Computed values

formula & symmetry & theory & remark & wavenumber of the lowest-lying optical phonon at the Brillouin zone centre (negative if imaginary) [cm^-1] \\
\hline
Co$_2$Fe$_5$Pd & Imm2, #44 & SevenNet-0 (machine-learned potential) & - & 67.62 \\
Ti$_6$C$_5$O & C2/m, #12 & SevenNet-0 (machine-learned potential) & - & 154.9 \\
InPbTeF & P4/nmm, #129 & SevenNet-l3i5 (machine-learned potential) & - & -27.78 \\
Mn$_2$Co$_3$Ga & Cmmm, #65 & PET-OMat-S (machine-learned potential) & - & 111.7 \\
SrPdP2O6 & R3 & MACE-MPA-0 (machine-learned potential) & doubtful: it relaxed to a cell whose proportions differ from the given one's by over 8% & 74.38 \\
NbZn$_2$In & P4/mmm, #123 & PET-MAD-S 1.6 (machine-learned potential) & - & 119.0 \\
FeCo$_4$Ni$_4$ & I4/mmm, #139 & PET-OMat-S (machine-learned potential) & - & 164.1 \\
Sc4Fe2O & I4/mmm & MACE-MPA-0 (machine-learned potential) & - & 48.01 \\